Calculated properties

ordered Cd₀.₅Zn₀.₅O in Pna2₁, no. 33, Al dopant on a Zn site; r2SCAN with HSE06 band edges (remark: Its formation energy is below zero at every Fermi level, so either the crystal takes up this defect in bulk, or a competing phase that would limit it isn't listed); transition level above valence band (+1/0): 1.58 eV; transition level below conduction band (+1/0): 0.02 eV
ordered ZrTiGe₀.₅Si₀.₅ (100) surface in P4mm, no. 99, top layer ZrTiGe, then ZrTiSi; DFT-r2SCAN; work function: 3.88 eV
FeSe₂ in Pa3̄, no. 205, I dopant on a Se site, in the growth environment that most promotes this defect; r2SCAN with HSE06 band edges; formation energy with Fermi level in mid gap: 2.24 eV
LaFe₂Si₂ (001) surface in I4/mmm, no. 139, top layer half a plane of La, then Si; DFT-r2SCAN; moment within spheres of topmost atoms (Fe): 2.38 μB